clean Cu(111) surface, O atom (in CO; bonded to C; one of 2 alike) of the adsorbed product of the step Co(C5H5)(CO)* → Co(C5H5)* + CO* (earlier: CoCp(CO)2 dissociates at its bond to CO), coverage = 1.14/nm2 by PBEsol ΔSCF on r2SCAN+rVV10 geometries (remark: not checked against measurements; may be in another magnetic state; the product may have lower forms) => ΔE_B(O 1s) + Φ(adsorbate-free surface), relative to gaseous (C5H5)Co(CO)2, O bonded to C -2.72 eV
amorphous In-Zn mixed oxide with a molar In-to-Zn ratio of 2:1, O atom (neighbours In at 2.08 Å (which has 5 O), In at 2.15 Å (6 O), In at 2.19 Å (6 O), In at 2.23 Å (6 O)), melt-quench model no. 4, without defects by LAK ΔSCF on r2SCAN geometries (remark: not checked against measurements; a learned potential made the glass) => O 1s BE shift vs. mean O BE of the defect-free film 0.06 eV
amorphous In-Ga-Zn oxide (In:Ga:Zn = 3:2:1), O atom (of a hydroxyl; neighbours Zn at 2.01 Å (which has 5 O), Zn at 2.09 Å (6 O), Zn at 2.40 Å (6 O); H at 0.965 Å; 0.97 Å from the defect) at interstitial H (charge -1; as a hydroxyl; nearest metals Zn at 2.4 Å, Zn at 2.6 Å, Ga at 2.7 Å, In at 2.7 Å and In at 3.0 Å) by LAK ΔSCF on r2SCAN geometries (remark: a learned potential made the glass; metals trap two of the electrons, and in HSE06 such forms are almost never as stable as charge +1; includes a lasting rearrangement of the glass; without the cell's charged background, about 0.2 eV higher per unit of positive charge) => O 1s BE shift vs. mean O BE of the defect-free film 0.74 eV
amorphous Ga-Zn mixed oxide with a molar Ga-to-Zn ratio of 2:1, O atom (of a hydroxyl; neighbours Ga at 1.89 Å (which has 4 O), Zn at 2.09 Å (4 O), Zn at 2.45 Å (5 O); H at 0.990 Å; 0.99 Å from the defect) at interstitial H (charge -1; as a hydroxyl; nearest metals Ga at 2.2 Å, Ga at 2.2 Å, Zn at 2.4 Å, Ga at 2.9 Å and Ga at 3.1 Å) by r2SCAN ΔSCF (remark: a learned potential made the glass; metals trap two of the electrons; without the cell's charged background, about 0.2 eV higher per unit of positive charge) => O 1s BE shift vs. mean O BE of the defect-free film 0.86 eV
bare β-Ga2O3(010), O atom (in C4H10AlO; bonded to C and Al, and to Ga of the surface) of reacted AlMe2(OiPr) (split into C4H10AlO (on Ga and O) and CH3 (on Ga)), coverage 0.73 per nm² by HSE06 ΔSCF on r2SCAN+rVV10 geometries (remark: not checked against measurements; the surface is metastable, as it has a lower form; other products may be lower) => O 1s core-level shift (CLS) referenced to the O with bonded neighbors C and Al in the free Me2Al(OiPr) molecule 0.56 eV
HfSiO4 [I41/amd], Al on Si's site next to interstitial H, charge 0, atom: O with 1 H at 0.99 Å, 1 Al at 1.80 Å and 2 Hf at 2.20 to 2.40 Å, 1.0 Å from the defect by PBEsol ΔSCF on r2SCAN geometries (remark: such values missed their lab check) => ΔE_B(O 1s) relative to the perfect crystal 1.60 eV
amorphous phase of In-Ga-Zn-O with 2:3:1 cation stoichiometry, O atom (neighbours Ga at 1.76 Å (which has 3 O), In at 2.06 Å (6 O), Zn at 2.17 Å (5 O); 3.11 Å from the defect) at an O vacancy (charge +2; the missing O was bonded to 2 In and 2 Ga; nearest metals Ga at 2.4 Å, In at 2.5 Å, Ga at 2.6 Å, In at 2.9 Å and In at 3.6 Å) by LAK ΔSCF on r2SCAN geometries (remark: not checked against measurements; a learned potential made the glass; without the cell's charged background, about 0.2 eV higher per unit of positive charge) => O 1s BE shift vs. mean O BE of the defect-free film 0.11 eV
amorphous Ga-Zn mixed oxide with a molar Ga-to-Zn ratio of 1:5, O atom (neighbours Ga at 2.03 Å (which has 5 O), Zn at 2.03 Å (4 O), Zn at 2.07 Å (4 O), Zn at 2.12 Å (4 O)), melt-quench model no. 6, without defects by HSE06 ΔSCF on r2SCAN geometries (remark: not checked against measurements; a learned potential made the glass) => O 1s BE shift vs. mean O BE of the defect-free film -0.04 eV
amorphous phase of In-Ga-Zn-O with 1:3:6 cation stoichiometry, O atom (neighbours Ga at 1.83 Å (which has 4 O), Ga at 1.89 Å (4 O), In at 2.25 Å (6 O)), melt-quench model no. 5, without defects by LAK ΔSCF on r2SCAN geometries (remark: not checked against measurements; a learned potential made the glass) => O 1s BE shift vs. mean O BE of the defect-free film 0.39 eV
amorphous phase of In-Ga-Zn-O with 1:1:2 cation stoichiometry, O atom (neighbours Zn at 1.89 Å (which has 4 O), Zn at 1.91 Å (4 O), In at 2.13 Å (6 O)), melt-quench model no. 8, without defects by r2SCAN ΔSCF (remark: not checked against measurements; a learned potential made the glass) => O 1s BE shift vs. mean O BE of the defect-free film -0.55 eV
orthorhombic-phase Hf₀.₅Zr₀.₅O₂ with TiN(111) top and bottom electrodes and 5.6 O atoms added per nm², O atom (bonded to 2 Hf at 2.03 to 2.16 Å and 1 Zr at 2.05 Å; 2.9 Å from the defect's centre; 4.2 Å into the orthorhombic Hf0.5Zr0.5O2 from the electrode's outer plane that the polarization points away from) at Al on Zr's site (3.1 Å into the orthorhombic Hf0.5Zr0.5O2 from the electrode's outer plane that the polarization points away from) in a stack by PBEsol ΔSCF on r2SCAN geometries (remark: atoms' shifts narrowly missed their lab check; one small model of the interface; the oxide has a head-to-head domain wall) => O 1s BE shift vs. the same atom without the defect -0.47 eV, initial-state O 1s binding energy shift relative to the same atom in the defect-free structure -0.54 eV, O 1s chemical shift due to final-state effects, relative to the same atom in the defect-free system 0.07 eV
clean Al(111) surface, O atom (in O3Ru; bonded to Ru, and to 2 Al of the surface; one of 2 alike) of reacted RuO4 (split into O3Ru (on Al) and O (on Al)), coverage = 0.91/nm2 by PBEsol ΔSCF on r2SCAN+rVV10 geometries (remark: not checked against measurements; other products may be lower) => O 1s BE shift (after adding the work function of the surface without adsorbates, reference: O attached to Ru in RuO₄ vapor) -4.39 eV
pristine hexagonal La₂O₃(0001), surface O atom (bonded to 3 La, and to B of the adsorbate; 0.1 Å above the adsorbate-free surface's top heavy atom) beside reacted B2H6 (rearranged), coverage = 0.83/nm2 by PBEsol ΔSCF on r2SCAN+rVV10 geometries (remark: its lab check passed, but had no case like this; the substrate's O line converged slowly; other products may be lower; a little less sure, as it converged slowly) => O 1s core-level shift with respect to the substrate line 1.64 eV
amorphous InGaZnO4 (cooled at 3 K/ps), hydroxyl's O at interstitial H (charge -1; with two electrons trapped on metals) by r2SCAN ΔSCF (remark: a learned potential made the glass; without the cell's charged background, about 0.2 eV higher per unit of positive charge; some sites may ionize in a larger cell; some sites aren't minima in HSE06; most sites include a lasting rearrangement of the glass; most sites are probably less stable than at charge +1) => O 1s ⟨ΔE_b⟩ over 33 sites (zero at the mean O binding energy of the film without defects) 1.07 eV, O 1s core-level binding energy shift relative to the O average in the defect-free film (minimum over 33 sites) 0.02 eV, ΔBE(O 1s) relative to the O mean in the defect-free film (max of 33 sites) 2.14 eV, O 1s core-level binding energy shift relative to the O average in the defect-free film, averaged over the 4 sites bonded to 1 Ga and 1 Zn 1.23 eV, O 1s core-level binding energy shift relative to the O average in the defect-free film, averaged over the 4 sites bonded to 2 In and 1 Zn 1.38 eV
AlN(0001), with OH on three in four of the top Al atoms and H2O on the rest, O atom (in C2H3O2; bonded to C, and to Al of the surface) of reacted acetic acid (split into C2H3O2 (on Al) and H (on O)), coverage 1.00 per nm² by r2SCAN ΔSCF on r2SCAN+rVV10 geometries (remark: not checked against measurements; the slab has an unscreened polarization field; the surface is metastable, as it has a lower form; other products may be lower) => ΔBE(O 1s) vs. O bonded to C in AcOH(g) -0.86 eV, initial-state component of the O 1s binding energy shift with respect to O bound to C in gaseous AcOH 0.82 eV, core-hole screening part of the O 1s CLS relative to O bonded to C in an isolated AcOH molecule -1.68 eV
HfO₂/SiO₂ bilayer on (110) silicon, O atom (bonded to 1 H at 0.97 Å and 2 Hf at 2.15 to 2.26 Å; bonded to the added H; 4.7 Å into the amorphous HfO2 from the SiO2/HfO2 interface nearest the channel's lower face) at interstitial H (charge +1; 5.2 Å into the amorphous HfO2 from the SiO2/HfO2 interface nearest the channel's lower face) in a stack by HSE06 ΔSCF (remark: atoms' shifts narrowly missed their lab check; one small model of the interface; includes a wider rearrangement of the stack) => O 1s BE shift vs. the same atom without the defect 1.33 eV
SiO₂ on Si₀.₇₅Ge₀.₂₅(110) biaxially strained to the Si lattice constant, O atom (bonded to 2 Si at 1.60 Å with an angle of 122°; 4.0 Å from the defect's centre; 2.6 Å into the amorphous SiO2 from the interface) at a Si dangling bond (backed by three Si, a centre of the Pb family) with N in place of the Si (charge 0; 1.2 Å into the Si0.75Ge0.25 from the interface) in a stack by PBEsol ΔSCF on HSE06 geometries (remark: atoms' shifts narrowly missed their lab check; one small model of the interface) => O 1s BE shift (reference: mean peak position inside the amorphous SiO₂, defect absent) -0.53 eV, initial-state component of the O 1s binding-energy shift, referenced to the average peak position inside the pristine a-SiO₂ -0.33 eV, final-state shift ΔE_FS(O 1s) vs. the mean line inside a-SiO₂ without the defect -0.20 eV
amorphous HfO2 on amorphous Al2O3, O atom (bonded to 1 Al at 1.80 Å and 2 Hf at 2.08 to 2.24 Å; 2.4 Å from the defect's centre; 0.8 Å into the amorphous HfO2 from the interface) at interstitial H (charge -1; 0.2 Å into the amorphous HfO2 from the interface) in a stack by r2SCAN ΔSCF on HSE06 geometries (remark: atoms' shifts narrowly missed their lab check; one small model of the interface; includes a wider rearrangement of the stack) => O 1s BE shift vs. the same atom without the defect -0.19 eV
amorphous In-Zn oxide (In:Zn = 1:3), O atom (of a hydroxyl; neighbours Zn at 2.04 Å (which has 4 O), Zn at 2.07 Å (4 O), In at 2.31 Å (6 O); H at 1.005 Å; 1.01 Å from the defect) at interstitial H (charge +1; as a hydroxyl; nearest metals Zn at 2.2 Å, Zn at 2.5 Å, In at 2.7 Å, In at 2.8 Å and Zn at 2.8 Å) by r2SCAN ΔSCF (remark: a learned potential made the glass; without the cell's charged background, about 0.2 eV higher per unit of positive charge) => O 1s BE shift vs. mean O BE of the defect-free film 1.41 eV
HfO₂(001) (monoclinic, hydroxylated, bridging OH at 7.6 nm⁻²), O atom (bonded to Ru, and to Hf of the surface) of intact adsorbed RuO4, coverage = 0.95/nm2 by PBEsol ΔSCF on r2SCAN+rVV10 geometries (remark: not checked against measurements; less sure, as electrons probably drifted into a level that the hole pulls down) => ΔBE(O 1s) vs. O bonded to Ru in RuO₄(g) -2.28 eV
m-HfO₂(010) sandwiched by Pt(111) electrodes, O atom (bonded to 4 Hf at 2.08 to 2.30 Å; 3.8 Å from the defect's centre; 4.1 Å into the monoclinic HfO2(010) from the electrode's outer plane) at interstitial N (1.2 Å outside the electrode's outer plane) in a stack by PBEsol ΔSCF on r2SCAN geometries (remark: atoms' shifts narrowly missed their lab check; one small model of the interface) => O 1s BE shift vs. the same atom without the defect 0.05 eV, initial-state O 1s binding energy shift relative to the same atom in the defect-free structure 0.07 eV, O 1s chemical shift due to final-state effects, relative to the same atom in the defect-free system -0.02 eV
Si₄O₅N₂ film on the Si(001) substrate, O atom (bonded to 2 Si at 1.64 Å with an angle of 166°; 2.2 Å from the defect's centre; 0.4 Å into the amorphous Si4O5N2 from the interface) at an N vacancy (charge 0; spin moment 1 μB; 0.4 Å into the amorphous Si4O5N2 from the interface) in a stack by r2SCAN ΔSCF on HSE06 geometries (remark: atoms' shifts narrowly missed their lab check; one small model of the interface; the mean of any spin-split line) => O 1s BE shift vs. the same atom without the defect -0.06 eV
clean NiAl(110), O atom (bonded to H and C, and to Al of the surface) of intact adsorbed phenol, coverage = 1.08/nm2 by r2SCAN ΔSCF on r2SCAN+rVV10 geometries (remark: not checked against measurements) => core-level O 1s binding-energy shift (relative to O bonded to H and C in gaseous phenol, after adding the adsorbate-free surface's work function) -0.66 eV, initial-state part of the O 1s shift (relative to O bonded to H and C in gaseous phenol, after adding the adsorbate-free surface's work function) 2.00 eV, final-state (screening) part of the O 1s shift (relative to O bonded to H and C in gaseous phenol, after adding the adsorbate-free surface's work function) -2.66 eV
amorphous Al2O3 between TiN(001) electrodes with 5.2 more O per nm², O atom (bonded to 1 Ti at 1.85 Å and 2 Al at 1.98 to 2.00 Å; bonded to the added Ti; 3.9 Å into the amorphous Al2O3 from the electrode's outer plane) at Ti on Al's site (2.2 Å into the amorphous Al2O3 from the electrode's outer plane) in a stack by PBEsol ΔSCF on r2SCAN geometries (remark: atoms' shifts narrowly missed their lab check; one small model of the interface; the stack has a lower, rebuilt form; the shift's zero is unsure by a few tenths of an eV) => O 1s BE shift (reference: mean peak position in defect-free amorphous Al₂O₃, 3–5.5 Å from the metal) -0.51 eV, initial-state part of the O 1s XPS chemical shift, measured from the mean line position 3–5.5 Å away from the metal in amorphous Al₂O₃ with the defect absent 0.64 eV, O 1s final-state shift relative to the mean line of defect-free amorphous Al₂O₃ between 3 and 5.5 Å from the metal -1.15 eV
SiO2 on the polar faces of GaN, O atom (bonded to 2 Si at 1.63 Å with an angle of 139°; 2.1 Å from the defect's centre; 4.7 Å into the amorphous SiO2 from the interface at the N face (000-1) of GaN) at an O vacancy (charge 0; 4.1 Å into the amorphous SiO2 from the interface at the N face (000-1) of GaN) in a stack by HSE06 ΔSCF (remark: atoms' shifts narrowly missed their lab check; one small model of the interface) => O 1s BE shift (reference: mean peak position inside the amorphous SiO₂, defect absent) -0.24 eV
α-cristobalite SiO₂(101) surface with 4.9 single silanol groups per nm², O atom (in CH3AlClO3; bonded to O and C; accepting an H bond from O) of the adsorbed product of the step O-AlMeCl* + O3 → O-AlCl(CH2-OOOH)* (earlier: AlMe2Cl monomer binds at O-H and loses Me as CH4), coverage = 0.61/nm2 by r2SCAN ΔSCF on r2SCAN+rVV10 geometries (remark: not checked against measurements; the product may have lower forms) => O 1s core-level shift (CLS) from O bonded to O in the free O₃ molecule -1.85 eV, ΔBE_initial(O 1s) vs O bonded to O in gas-phase O₃ -0.32 eV, final-state term of the O 1s CLS (ref. O bound to O in gas-phase O₃) -1.53 eV
HfZrO₄ (HZO) [Pc, #7], Y_{Hf}-Ta_{Hf}, polar orthorhombic phase, Hf and Zr in alternate (001) planes, charge 0, atom: O with 1 Ta at 1.89 Å, 1 Zr at 2.24 Å and 1 Y at 2.33 Å, 1.9 Å from the defect by HSE06 ΔSCF on r2SCAN geometries (remark: such values missed their lab check) => O 1s core-level shift relative to the same site in the perfect crystal 0.36 eV, O 1s BE shift referenced to the mean over O sites in the pristine host 0.12 eV
SiO2 on Si(110), O atom (bonded to 2 Si at 1.60 to 1.68 Å with an angle of 124°; 3.2 Å from the defect's centre; 4.3 Å into the amorphous SiO2 from the interface) at a Si dangling bond (backed by two O and one Si) with added O (charge -1; 1.8 Å into the amorphous SiO2 from the interface) in a stack by HSE06 ΔSCF (remark: atoms' shifts narrowly missed their lab check; one small model of the interface) => O 1s BE shift vs. the same atom without the defect -1.53 eV
amorphous In-Ga-Zn oxide (In:Ga:Zn = 2:1:1), O atom (neighbours Ga at 1.83 Å (which has 4 O), In at 2.09 Å (5 O), In at 2.18 Å (6 O); 2.47 Å from the defect) at an O vacancy with one H 2.6 Å away (charge -1; as H on metal; the missing O was bonded to 3 In; the metals nearest to the vacant site are In at 1.7 Å, In at 1.8 Å, In at 2.3 Å, In at 3.1 Å and Ga at 3.4 Å) by r2SCAN ΔSCF (remark: not checked against measurements; a learned potential made the glass; it may ionize in a larger cell; metals trap two of the electrons, and in HSE06 such forms are almost never as stable as charge +1; without the cell's charged background, about 0.2 eV higher per unit of positive charge) => O 1s BE shift vs. mean O BE of the defect-free film -0.48 eV
amorphous In-Ga mixed oxide with a molar In-to-Ga ratio of 1:1, O atom (neighbours Ga at 1.83 Å (which has 4 O), Ga at 1.88 Å (4 O), In at 2.18 Å (6 O); 2.45 Å from the defect) at interstitial H (charge -1; as H on metal; nearest metals Ga at 1.5 Å, Ga at 2.6 Å, Ga at 2.9 Å, In at 2.9 Å and Ga at 3.0 Å) by HSE06 ΔSCF on r2SCAN geometries (remark: not checked against measurements; a learned potential made the glass; usually not the lowest form at this charge; includes a lasting rearrangement of the glass; without the cell's charged background, about 0.2 eV higher per unit of positive charge) => O 1s BE shift vs. mean O BE of the defect-free film -0.40 eV
amorphous phase of In-Ga-Zn-O with 4:1:1 cation stoichiometry, O atom (of a hydroxyl; neighbours Ga at 1.93 Å (which has 5 O), In at 2.25 Å (6 O); H at 0.971 Å; 0.97 Å from the defect) at interstitial H (charge +1; as a hydroxyl; nearest metals Ga at 2.3 Å, Ga at 2.6 Å, In at 2.7 Å, Zn at 3.2 Å and In at 3.2 Å) by LAK ΔSCF on r2SCAN geometries (remark: a learned potential made the glass; without the cell's charged background, about 0.2 eV higher per unit of positive charge) => O 1s BE shift vs. mean O BE of the defect-free film 1.61 eV
amorphous Ga-Zn oxide (Ga:Zn = 5:1), O atom (of a hydroxyl; neighbours Ga at 2.03 Å (which has 4 O), Ga at 2.10 Å (5 O), Zn at 2.36 Å (5 O); H at 0.981 Å; 0.98 Å from the defect) at interstitial H (charge +1; as a hydroxyl; nearest metals Ga at 2.4 Å, Ga at 2.4 Å, Ga at 2.5 Å, Ga at 2.9 Å and Zn at 3.1 Å) by LAK ΔSCF on r2SCAN geometries (remark: a learned potential made the glass; without the cell's charged background, about 0.2 eV higher per unit of positive charge) => O 1s BE shift vs. mean O BE of the defect-free film 1.46 eV